## a-SiO<sub>2</sub> (4.1 OH/nm²), reaction [C2H3O2]* + MoOCl4 → Cl* + [C2H3O2]MoOCl3 at a full inhibitor layer of acetic acid (bound by AcOH + OH* → C2H3O2* + H2O; 3.4 per nm²), surface cell area 1.45 nm², p = 10 Pa
transition-state theory on r2SCAN+rVV10 results
remark: not checked against measurements; an unconfirmed saddle; one patch of a glass that a learned potential made; the slab has a lower form; with estimated vibrations
log₁₀ of the net reaction rate per surface site (s⁻¹) at 250 °C, side reactions ignored: -8.0
log₁₀ of the net reaction rate per surface site (s⁻¹) at 400 °C, side reactions ignored: -6.4
log₁₀ of the net reaction rate per surface site (s⁻¹) at 550 °C, side reactions ignored: -5.4